Task: estimate the HSE06 result for Cd incorporated on the Ag sublattice (Cd(Ag)) in chalcopyrite AgGaSe2 (site fraction 1/8) (remark: doubtful: it includes the strain energy of another functional's geometry).
Answer: substitutional energy 0.62 eV

Q: What does HISS give for monoclinic GdS2 (gadolinium sulfide) (#14)?
A: The maximum site-projected spin moment is 7.014 Bohr magnetons.

Q: What does OFR2 give for Pt incorporated on the vanadium sublattice (Pt(V)) (12-fold site) in tetragonal V5Se4 (vanadium selenide) (#87) (site fraction 1/15)?
A: The DOS within ~0.4 eV of EF is 0.745 states/eV per atom.

Q: What does PBEsol give for the (100) surface of PrRh2Si2 (I4/mmm) (6.1 Å film)?
A: The mean nearest-neighbour (NN) spacing is 2.497 Å, the slab thickness between the outermost nuclei is 4.162 Å and the closest atom–atom distance is 2.325 Å.

Q: What does HSE12s give for a thin film exposing the (010) face of La5FeAg2 intermetallic (roughly 12 angstroms thick, using the ordered phase's crystallographic axes, outermost lanthanum atoms replaced by cerium)?
A: The vacuum work function is 3.14 eV.

Task: estimate the HISS result for the (0001) face of hexagonal Sr3MnN3 (strontium manganese nitride) (#176) (5.2 Å slab).
Answer: magnetization M 0.14 μ_B/atom

Q: What does PET-MAD-S 1.6 (machine-learned potential) give for the (010) face of orthorhombic TiRu6Al5 intermetallic (#65) (19.0 Å slab)?
A: The γ_surf is 2.36 J m-2.

Task: estimate the PET-OMAD-S (machine-learned potential) result for orthorhombic ordered Mg0.5Hg0.5Se (#31).
Answer: isotropic shear modulus μ (Hill approximation) 13.00 GPa, Young's modulus E in the Hill approximation 35.73 GPa, ν_VRH 0.374, polycrystalline P-wave velocity 3.335 km s⁻¹, vt (polycrystal) 1.498 km s⁻¹ and Debye temperature from elastic constants 166.8 K

Task: estimate the PBEsol result for Te incorporated on the Se sublattice (Te(Se)) (site 1 of 3) in a sheet of GaSe (gallium selenide) (site fraction 1/18).
Answer: substitutional energy 0.52 eV

Q: What does HSE06 give for a neutral C interstitial defect (C(i)) in monoclinic RuCu5 intermetallic (#12) (30-atom supercell, Ru-rich conditions) (remark: doubtful: it includes the strain energy of another functional's geometry)?
A: The formation energy is 1.36 eV.

Task: estimate the HSE06 result for the (001) face of tetragonal Ca8Y intermetallic (#139) (10.9 Å slab) (remark: doubtful: it includes the strain energy of another functional's geometry).
Answer: γ_surf 0.50 J m-2

Task: estimate the PBEsol result for monoclinic Co2Ag2Cu3 intermetallic (#12).
Answer: volume 12.7 Å³ per atom

Q: What does PBEsol give for a neutral B vacancy (V(B)) in rhombohedral Al6As7B (#160) (periodic cell with 56 atoms) (remark: doubtful: the cell isn't fully relaxed)?
A: The cell spin magnetic moment is 0.556 Bohr magnetons and the maximum site-projected spin moment is 0.043 Bohr magnetons.

Task: estimate the PBEsol result for the (010) surface of TiCo2NiSi2 (P21/m) (5.4 Å film).
Answer: γ_surf 2.65 J m-2

Task: estimate the r2SCAN+rVV10 result for an ultrathin sheet of orthorhombic PbSnTe2 (lead tin telluride) (#38) (1-layer).
Answer: harmonic mean of the directional hole effective masses 0.094 m_e

Q: What does HSE06 give for Hf incorporated on the La sublattice (Hf(La)) in orthorhombic La2Zn4GaAl3 intermetallic (#21) (site fraction 1/6) (remark: doubtful)?
A: The substitutional energy is 2.40 eV.